DFT results

Cu2Hf2O5 (P-1) / r2SCAN / density ρ: 8.80 g/cm3 / energy above the convex hull of competing phases: 95 meV per atom / atomization energy per atom: 6.47 eV atom⁻¹